Computed values

When MoO2Cl2 adsorbed on bare TiC(100) (coverage 0.82 per nm², intact) is calculated with rev-vdW-DF2, the d_min(Mo_ads-C_surf) is 1.91 Å.